| compound | space group | case | theory | remark | result |
|---|---|---|---|---|---|
| ZnInGaO₄ (indium gallium zinc oxide) | R3m | point defect B_In, ordered model, defect charge +3, 1 unpaired electron, B relaxed off-centre, carriers not scattering phonons, 1·10²⁰ defects/cm³, direction-averaged value | r2SCAN + T-matrix and Boltzmann transport | this method missed its lab check on dopants that give free carriers; the defect's scattering is probably a little low; leaves out scattering by the defect's spin or reorientation; the real, disordered material conducts heat much less well | LTC at 300 K with the defect modelled solely by changes in interatomic force constants 14.5 W/m-K |
| zinc-blende silicon carbide | - | point defect In_C, 1 × 10^20 defects per cm^3, each with charge +1 and 2 unpaired electrons, no phonon scattering by free carriers | r2SCAN + T-matrix and Boltzmann transport | this method missed its lab check on dopants that give free carriers; the defect's scattering is probably a little low; leaves out scattering by the defect's spin or reorientation; may not be converged in the phonon mesh; rough, as its electronic state depends on the k-points | lattice thermal conductivity at 300 K with a boundary scattering length of 20 nm 25.7 W/m-K; lattice thermal conductivity at 300 K with a boundary scattering length of 100 nm 48.2 W/m-K; lattice thermal conductivity at 300 K with a boundary scattering length of 1000 nm 68.2 W/m-K |